At the r2SCAN level, Te_S (site 2 of 2) in ordered Hf0.5Zr1.5S3 (C2/m) (1 out of 18) (remark: doubtful: the cells may differ in a second way, such as a distortion that only some of them made, so their differences needn't come from the stated change) shows a ΔE_sub of 1.76 eV. At the LDA level, Ge_As (site 1 of 6) in Ga5In2PAs6 (Cm) (1 out of 18) (remark: doubtful: it includes the strain energy of another functional's geometry) shows a ΔE_sub of 1.00 eV. According to HSE06, the (010) surface of BaScCuSe3 (P21/m) (6.0 Å film) has an IP of 4.93 eV. At the PBEsol+U level, Cu_Al (6-fold site) in sillimanite (Al2SiO5) (1 out of 8) shows a total spin magnetic moment of the cell of 2 μB and a maximum atom-resolved spin moment of 1.029 μB. According to PBEsol, Pt3B2 (R-3c) has a lowest zone-center optical phonon frequency (negative if imaginary) of 83.46 cm-1. At the OFR2 level, Cd substituting for Tl in MgTlF3 (Pm-3m) (1 in 8) shows a total spin magnetic moment of the cell of 0.999 μB and a maximum atom-resolved spin moment of 0.405 μB. According to r2SCAN, the Cu8AgPt3 (001) surface (C2/m) (6.4 Å slab) has a mean NN distance of 2.572 angstrom. At the HSE06 level, MgScHf (P4/nmm) (remark: doubtful: it includes the strain energy of another functional's geometry) shows a formation energy of -0.01 eV atom⁻¹.